BiS2 (bismuth disulfide) (space group C2/m, no. 12) by rev-vdW-DF2 → mean atomic volume 24.0 Å3/atom
Cs2SCl6 (space group Fm-3m, no. 225) by G0W0 from r²SCAN, before the exciton → theoretical QP gap E_g (G₀W₀, no e–h interaction) 3.94 eV
(1 3 1) HfTi2Ge surface (space group Cmcm, no. 63) by r²SCAN+rVV10 → specific surface energy 2.13 J/m2
GaAlTe3 (space group Cc, no. 9) by HSE06 hybrid DFT → theoretical smallest direct gap 1.83 eV, theoretical fundamental gap including spin–orbit effects 1.24 eV, D_calc 4.94 g/cm^3, energy above the lowest-energy combination of other phases 11 meV atom⁻¹
Cu3AlS4 (space group I-42m, no. 121) by r2SCAN meta-GGA → modulus of elasticity in shear 24 GPa, Young's modulus (Y) 66 GPa
BaPd2Zn3 (space group P6/mmm) by r²SCAN+rVV10 → net spin moment 0.00 μB/atom
(1 1 2) C16 Zr2Ni surface, without spin polarization by r2SCAN meta-GGA → electron work function 3.60 eV
(0 0 1) Ti3W surface (space group P21/m, no. 11) by r2SCAN meta-GGA → r2SCAN-calculated adsorption energy E_ads for H2O -0.84 eV, r2SCAN-calculated adsorption energy E_ads for NH3 -0.98 eV, r2SCAN adsorption energy difference (H2O minus NH3) 0.145 eV
VCo2Ni (space group R-3m), (0001) surface by RPBE → RPBE ΔE_ads(*H) -0.57 eV
Ge3F8 (space group P21/c, no. 14) by r²SCAN+rVV10 → D_calc 4.29 g/cm^3, energy above the lowest-energy combination of other phases -25 meV atom⁻¹, cohesive energy E_c 4.18 eV atom⁻¹
Sc2InC MAX phase by r2SCAN meta-GGA → formation enthalpy -0.68 eV atom⁻¹
(1 0 3) RuRh2 surface (space group I4/mmm, no. 139) by r2SCAN meta-GGA → electron work function 5.08 eV
Ba2BiInS5 (space group Cmc21, no. 36) by r²SCAN+rVV10 → D_calc 5.15 g/cm^3, energy above the lowest-energy combination of other phases -21 meV atom⁻¹, cohesive energy E_c 4.30 eV atom⁻¹; vs experiment: density 5.118 g/cm³ (single crystal, 293 K, X-ray density, single-crystal X-ray diffraction)
güggenite (Cu2MgO3), (0 0 1)-oriented surface by RPBE (remark: on (001), next to Cu and O) → dissociative adsorption barrier of gas-phase H2 (RPBE) 1.098 eV, H2 dissociation TS energy (RPBE) 1.10 eV
RbZr2(AsO4)3 (space group R-3c) by DD-RSH-CAM with spin-orbit coupling → theoretical energy gap 8.91 eV
HfTeO5 (space group Cc, no. 9) by r²SCAN+rVV10 → D_calc 7.84 g/cm^3, energy above the lowest-energy combination of other phases 82 meV atom⁻¹, cohesive energy E_c 5.51 eV atom⁻¹